cubic SrSnO3 (space group Pm-3m)
functional: PBEsol
remark: doubtful
direction-averaged hole mass m$_h$ (harmonic mean): 0.991 mₑ

C$_6$Br$_4$O$_6$Ru$_2$ (space group C2/m), shear strain of +3.6% between the [100] and [010] directions
functional: optB88-vdW
remark: doubtful
direction-averaged hole mass m$_h$ (harmonic mean): 6.103 mₑ